## low-density a-InGaZnO₄ model with ρ = 5.24 g·cm⁻³, O atom (neighbours Ga at 1.78 Å (which has 2 O), Zn at 1.94 Å (4 O), Zn at 1.96 Å (4 O); 2.9 Å from the defect) at an O vacancy holding one H (charge 0; as H on metal; the missing O was bonded to 2 Ga and 1 Zn; nearest metals Ga at 1.7 Å, Ga at 1.8 Å, Zn at 3.1 Å, Zn at 3.4 Å and In at 3.8 Å)
LAK on r2SCAN geometries results
remark: a learned potential made the glass; this form is never the stable one in HSE06
net s spin on the atom (in its PAW sphere): 0.004 electrons
net p spin on the atom (in its PAW sphere): 0.075 electrons

## amorphous In-Ga-Zn oxide (In:Ga:Zn = 1:3:2), Zn atom (neighbours O at 1.92, 1.93, 1.96 and 2.08 Å; nearest metal Zn at 2.78 Å; 3.02 Å from the defect) at interstitial H (charge 0; as H on metal; nearest metals In at 2.2 Å, Ga at 2.7 Å, Ga at 2.9 Å, Zn at 3.0 Å and Zn at 3.0 Å)
r²SCAN results
remark: a learned potential made the glass; this form is never the stable one in HSE06
net s spin on the atom (in its PAW sphere): -0.001 electrons
net p spin on the atom (in its PAW sphere): -0.001 electrons
net d spin on the atom (in its PAW sphere): 0.000 electrons

## amorphous Ga2O3, Ga atom (neighbours O at 1.86, 1.88, 1.91, 2.02 and 2.06 Å; nearest metal Ga at 2.90 Å; 4.49 Å from the defect) at an O vacancy holding one H (charge 0; as H on metal; the missing O was bonded to 3 Ga; nearest metals Ga at 1.4 Å, Ga at 1.8 Å, Ga at 2.6 Å, Ga at 3.4 Å and Ga at 3.5 Å)
HSE06 on r2SCAN geometries results
remark: a learned potential made the glass; this form is never the stable one in HSE06
net s spin on the atom (in its PAW sphere): 0.002 electrons
net p spin on the atom (in its PAW sphere): 0.003 electrons
net d spin on the atom (in its PAW sphere): 0.002 electrons

## amorphous phase of In-Ga-Zn-O with 2:3:1 cation stoichiometry, Ga atom (neighbours O at 1.83, 1.83 and 1.94 Å; nearest metal Ga at 2.75 Å; 1.85 Å from the defect) with the most spin in its sphere at an O vacancy (charge +1; the missing O was bonded to 2 Ga and 1 Zn; nearest metals Ga at 1.8 Å, Ga at 1.8 Å, Zn at 2.7 Å, Ga at 3.5 Å and Zn at 3.5 Å)
HSE06 on r2SCAN geometries results
remark: a learned potential made the glass; this form is never the stable one in HSE06
net s spin on the atom (in its PAW sphere): 0.046 electrons
net p spin on the atom (in its PAW sphere): 0.093 electrons
net d spin on the atom (in its PAW sphere): 0.017 electrons

## amorphous In-Ga oxide (In:Ga = 1:5), H atom (neighbours Ga at 1.65 Å (which has 4 O), In at 2.04 Å (5 O); nearest O at 2.53 and 2.54 Å) at an O vacancy holding one H (charge 0; as H on metal; the missing O was bonded to 1 In and 3 Ga; nearest metals Ga at 1.9 Å, Ga at 2.1 Å, In at 2.3 Å, Ga at 2.3 Å and In at 3.5 Å)
HSE06 on r2SCAN geometries results
remark: a learned potential made the glass; it may ionize in a larger cell; this form is never the stable one in HSE06
net s spin on the atom (in its PAW sphere): 0.012 electrons

## amorphous Ga-Zn oxide (Ga:Zn = 1:2), O atom (neighbours Ga at 1.93 Å (which has 3 O), Zn at 1.99 Å (4 O), Zn at 2.00 Å (4 O), Zn at 2.08 Å (3 O); 2.46 Å from the defect) at an O vacancy holding one H (charge 0; as H on metal; the missing O was bonded to 1 Ga and 3 Zn; nearest metals Zn at 1.7 Å, Zn at 1.9 Å, Zn at 2.3 Å, Ga at 2.7 Å and Zn at 3.3 Å)
LAK on r2SCAN geometries results
remark: a learned potential made the glass; this form is never the stable one in HSE06
net s spin on the atom (in its PAW sphere): 0.008 electrons
net p spin on the atom (in its PAW sphere): 0.059 electrons

## amorphous In-Ga-Zn oxide (In:Ga:Zn = 1:1:2), O atom (neighbours Ga at 1.91 Å (which has 4 O), Zn at 1.93 Å (3 O), Zn at 2.17 Å (4 O), In at 2.58 Å (6 O); 2.42 Å from the defect) at interstitial H (charge 0; as H on metal; nearest metals Zn at 1.8 Å, Zn at 1.8 Å, Ga at 2.5 Å, Zn at 2.9 Å and Zn at 3.0 Å)
HSE06 on r2SCAN geometries results
remark: a learned potential made the glass; the structure isn't a minimum in HSE06; this form is never the stable one in HSE06
net s spin on the atom (in its PAW sphere): 0.005 electrons
net p spin on the atom (in its PAW sphere): 0.104 electrons

## amorphous Ga-Zn oxide (Ga:Zn = 1:1), O atom (neighbours Ga at 1.90 Å (which has 4 O), Ga at 1.91 Å (3 O), Zn at 2.04 Å (4 O), Zn at 2.30 Å (5 O); 2.41 Å from the defect) at an O vacancy (charge +1; the missing O was bonded to 2 Ga and 1 Zn; nearest metals Ga at 1.6 Å, Zn at 2.6 Å, Ga at 2.7 Å, Ga at 3.1 Å and Zn at 3.2 Å)
HSE06 on r2SCAN geometries results
remark: a learned potential made the glass; this form is never the stable one in HSE06
net s spin on the atom (in its PAW sphere): 0.011 electrons
net p spin on the atom (in its PAW sphere): 0.049 electrons